At the PBEsol ΔSCF on r2SCAN+rVV10 geometries level, a C atom (in C2H6N; bonded to 3 H and N; C-N 1.46 Å) of the adsorbed product of the step Ti(NMe2)4 → Ti(NMe2)3* + NMe2* on Ru(0001), with a quarter layer of O in hcp hollows (2×2) (coverage 0.99 per nm²) (remark: its lab check passed, but had no case like this; the product may have lower forms) shows a core-level C 1s binding energy (from the Fermi level, calibrated to one measured line) of 285.44 eV.